Zr$_{2}$O$_{3}$(NO$_{3}$)$_{2}$ (space group C2/m)
functional: r2SCAN+rVV10
magnetic moment: 0.00 μB/atom

Fe$_{3}$Pd$_{4}$Au (space group P4/mmm)
functional: r²SCAN
magnetic moment: 1.39 μB/atom

CaVO$_{3}$ (space group P2$_{1}$/m)
functional: r²SCAN
remark: the magnetic order is undecided
magnetic moment: 0.20 μB/atom

In2CrTe6 (space group P-1)
functional: r2SCAN+rVV10
magnetic moment: 0.00 μB/atom